Computed values

compound; symmetry; case; functional; remark; result
Nb₄N₃ (niobium nitride); I4/mmm, no. 139; O bound to the N vacancy, lowest-energy N site, O with 6 Nb neighbours, incl. vacancy formation energy, O from H₂O with H₂ as by-product, μ(N) from elemental N; RPBE on rescaled r2SCAN geometries; not checked against measurements; "energy of solution ΔE_sol (ZPE not included) 1.08 eV; ΔE_sol (with r2SCAN ZPE correction) 0.86 eV"
NbN (niobium nitride); P6̄m2, no. 187; Cr_Nb; r²SCAN; not checked against measurements; solution energy of Cr relative to bulk Cr and bulk Nb 2.24 eV
Ti₂AlN (titanium aluminum nitride); P6₃/mmc, no. 194; Snᵢ; r²SCAN; "not checked against measurements; it pushes an atom of Al off its site"; solution energy of Sn relative to bulk Sn 2.16 eV
Ta2C; P-3m1; F trapped at a vacancy of Ta, F next to 3 Ta, including the vacancy's formation, F taken from F2 gas, removed Ta referred to the pure element; PBEsol on rescaled r2SCAN geometries; not checked against measurements; "energy of solution ΔE_sol (ZPE not included) 1.98 eV; ΔE_sol (with r2SCAN ZPE correction) 2.01 eV"
RhSi (rhodium silicide); Pnma, no. 62; Zr_Rh; optB86b-vdW on r2SCAN geometries; "not checked against measurements; may not be converged with the cell's size"; solution energy of Zr relative to bulk Zr and bulk Rh 1.50 eV
Ni2Si; Pnma; V on Ni's site, the lowest of the inequivalent sites; r²SCAN; not checked against measurements; solution energy of V relative to bulk V and bulk Ni 0.51 eV
NiSi (nickel silicide); Pnma, no. 62; Hf_Ni; PBEsol on r2SCAN geometries; not checked against measurements; solution energy of Hf relative to bulk Hf and bulk Ni 2.39 eV
Mo₂C (molybdenum carbide); Pbcn, no. 60; Zn_Mo, Δμ_i ≤ 0 and vacancy E_f ≥ 0 as the only bounds on the rich limits, no limits from other compounds; r²SCAN; not checked against measurements; "dissolution energy of Zn from bulk Zn (Mo-rich) 1.54 eV; dissolution energy of Zn from bulk Zn (C-rich) 1.28 eV"
Ta₄N₅ (tantalum nitride); I4/m, no. 87; Ni_N, energetically preferred site among the inequivalent ones; RPBE on r2SCAN geometries; not checked against measurements; solution energy of Ni relative to bulk Ni and N₂ 2.60 eV
TiTaN₂ (titanium tantalum nitride); I4₁/amd, no. 141; Sb_Ti, chemically ordered alloy; RPBE on r2SCAN geometries; not checked against measurements; solution energy of Sb relative to bulk Sb and bulk Ti 7.67 eV
Ta2AlC; P63/mmc; B trapped at a vacancy of Ta, B next to 2 Al and 4 Ta, one Al atom moved from its own site to a site of Ta, including the vacancy's formation, B taken from B2H6 with release of H2, removed Ta referred to the pure element; RPBE on rescaled r2SCAN geometries; "not checked against measurements; a site further from the vacancy may bind it more"; "energy of solution ΔE_sol (ZPE not included) 4.26 eV; ΔE_sol (with r2SCAN ZPE correction) 3.89 eV"
interstitial Ir atom in organosilicate glass (SiCOH) with a single methyl group per Si; -; charge state +2, E_F at midgap, averaged over the lowest-energy site of each cell; PBEsol on r2SCAN geometries; "not checked against measurements; the glass is a bond-switching model"; "solution energy referenced to bulk Ir 8.30 eV; solution energy relative to a free iridium atom -0.07 eV"
Ir; Fm3̄m, no. 225; Be_Ir; RPBE on r2SCAN geometries; not checked against measurements; solution energy of Be relative to bulk Be -0.37 eV
TaN (tantalum nitride); P6̄2m, no. 189; Mgᵢ; optB86b-vdW on r2SCAN geometries; "not checked against measurements; may not be converged with the cell's size"; solution energy of Mg relative to bulk Mg 9.32 eV
HfB2; P6/mmm; Ir on B's site; r²SCAN; "not checked against measurements; may not be converged with the cell's size"; solution energy of Ir relative to bulk Ir and bulk B 4.76 eV
RuAl intermetallic; Pm3̄m, no. 221; Bi_Ru; RPBE on r2SCAN geometries; "not checked against measurements; may not be converged with the cell's size"; solution energy of Bi relative to bulk Bi and bulk Ru 2.72 eV
ScAl; Pm-3m; Co on Sc's site, rich limits set by the pure elements or spontaneous vacancies, ignoring other compounds; RPBE on r2SCAN geometries; "not checked against measurements; may not be converged with the cell's size"; "dissolution energy of Co from bulk Co (Sc-rich) 0.74 eV; dissolution energy of Co from bulk Co (Al-rich) -0.13 eV"
WC (tungsten carbide); P6̄m2, no. 187; Re_W, Δμ_i ≤ 0 and vacancy E_f ≥ 0 as the only bounds on the rich limits, no limits from other compounds; optB86b-vdW on r2SCAN geometries; not checked against measurements; "dissolution energy of Re from bulk Re (W-rich) 0.18 eV; dissolution energy of Re from bulk Re (C-rich) -0.31 eV"
Ti; P63/mmc; He trapped at a vacancy, He next to 3 Ti, including the vacancy's formation, He taken from He gas; r²SCAN; not checked against measurements; "energy of solution ΔE_sol (ZPE not included) 3.91 eV; zero-point-corrected energy of solution ΔE_sol 3.97 eV"
Ti₂AlC (titanium aluminum carbide); P6₃/mmc, no. 194; N bound to the C vacancy, N uptake from NH₃ with H₂ evolution, at a site bordered by 6 Ti, counting the cost of creating the vacancy by moving one C to its elemental phase; PBEsol on rescaled r2SCAN geometries; not checked against measurements; "energy of solution ΔE_sol (ZPE not included) -1.09 eV; ΔE_sol (with r2SCAN ZPE correction) -1.50 eV"
an extra Rh atom in hydrogenated amorphous silicon, with 10% H; -; charge +1, Fermi level at mid-gap, mean over cells' lowest sites; HSE06 on r2SCAN geometries; "not checked against measurements; a learned potential made the glass; the glass settled further in some cells"; solution energy relative to a free rhodium atom -6.02 eV
Nb₂N (niobium nitride); P3̄1m, no. 162; Znᵢ; optB86b-vdW on r2SCAN geometries; "not checked against measurements; it pushes an atom of N off its site"; solution energy of Zn relative to bulk Zn 4.57 eV
Mo₃Al intermetallic; Pm3̄n, no. 223; Au_Al, Δμ_i ≤ 0 and vacancy E_f ≥ 0 as the only bounds on the rich limits, no limits from other compounds; optB86b-vdW on r2SCAN geometries; not checked against measurements; "dissolution energy of Au from bulk Au (Mo-rich) 0.64 eV; dissolution energy of Au from bulk Au (Al-rich) 1.55 eV"
MoSi2; I4/mmm; Ir on Mo's site; RPBE on r2SCAN geometries; "not checked against measurements; may not be converged with the cell's size"; solution energy of Ir relative to bulk Ir and bulk Mo 1.19 eV
interstitially incorporated Y in amorphous LaAlO₃; -; charge state +2, E_F at midgap, averaged over the lowest-energy site of each cell; r2SCAN+rVV10 on r2SCAN geometries; "not checked against measurements; a learned potential made the glass; charge or spin leaves the guest in some cells"; "solution energy referenced to bulk Y -3.37 eV; solution energy relative to a free yttrium atom -7.71 eV"
MoC; P-6m2; Ir on C's site, rich limits set by the pure elements or spontaneous vacancies, ignoring other compounds; RPBE on r2SCAN geometries; "not checked against measurements; may not be converged with the cell's size"; "dissolution energy of Ir from bulk Ir (Mo-rich) 6.19 eV; dissolution energy of Ir from bulk Ir (C-rich) 6.56 eV"
NbAl₃ intermetallic; I4/mmm, no. 139; Mo_Nb; PBEsol on r2SCAN geometries; not checked against measurements; solution energy of Mo relative to bulk Mo and bulk Nb 0.47 eV
an extra Mg atom in amorphous Ir45Ta55; -; relaxed from the largest voids, mean over sites; r²SCAN; "not checked against measurements; a learned potential made the glass"; "solution energy referenced to bulk Mg 0.91 eV; saddle-point energy of the lowest-barrier hop relative to bulk Mg 2.54 eV"
WSi₂ (tungsten silicide); I4/mmm, no. 139; Re_Si, Δμ_i ≤ 0 and vacancy E_f ≥ 0 as the only bounds on the rich limits, no limits from other compounds; PBEsol on r2SCAN geometries; "not checked against measurements; may not be converged with the cell's size"; "dissolution energy of Re from bulk Re (W-rich) 3.55 eV; dissolution energy of Re from bulk Re (Si-rich) 4.22 eV"
an extra Ag atom in hydrogenated amorphous silicon carbonitride (SiCN:H) with 21% H; -; charge 0, mean over cells' lowest sites; HSE06 on r2SCAN geometries; "not checked against measurements; the glass is a bond-switching model; charge or spin leaves the guest in some cells; the guest binds to a flaw of the glass in some cells; the glass settled further in some cells"; solution energy relative to a free silver atom -0.78 eV
vitreous Sc₂O₃; -; one N2 molecule, lowest-energy solute site in one amorphous cell, centred 2.39 Å from the nearest atom of the solute-free host, minimum solute–host separation r(N–Sc) = 2.44 Å; PBE0-D3(BJ) on r2SCAN+rVV10 geometries; "not checked against measurements; a learned potential made the glass; for the intact gas, which may also react with the glass"; ΔE_sol (free gas → dissolved state, negative if exothermic) 1.30 eV
NbC; Fm-3m; Pd on C's site; optB86b-vdW on r2SCAN geometries; not checked against measurements; solution energy of Pd relative to bulk Pd and diamond 3.09 eV